1. Pb2AuI7 (P-1): r2SCAN+rVV10 volume 38.4 Å³/atom
2. HfSnO4 (Cmmm), (1 0 0)-oriented surface: r2SCAN E_ads (NH3, metal/metalloid ion site) -1.66 eV
3. Sr4Zr4O11 (Pm): HSE06 calculated smallest direct gap 0.83 eV, calculated E_g^SOC 0.73 eV
4. Sc2RuRh (Fm-3m), (3 1 1)-oriented surface: r2SCAN+rVV10 surface energy 2.47 J m⁻²